Simulation summary

Cs2Pa3OsO12 (R-3m, No. 166) by r²SCAN → site moments (Os) 0.40 μB
CsLuS2 (R-3m, No. 166) by r2SCAN+rVV10 shifted to the HSE06 gap → onset of direct absorption at 1 per μm 3.75 eV, calculated onset above band gap 0.79 eV, onset of direct absorption at 10 per μm 3.91 eV, direct absorption at 589 nm 0.00 per μm, efficiency of an ideal solar cell 0.5 μm thick by direct absorption 0.3 %
Ca8Ag2Al (C2/m, No. 12) by r²SCAN → plasma frequency 2.42 eV, rms Fermi velocity 3.51 ×10⁵ m/s, resistivity times mean free path 31.4 ×10⁻¹⁶ Ω m², lowest plasma frequency 2.19 eV, highest plasma frequency 2.55 eV, resistivity times mean free path along best axis 29.5 ×10⁻¹⁶ Ω m²
Ce3Y5N8 (R-3m) by r²SCAN → volume 15.3 Å³/atom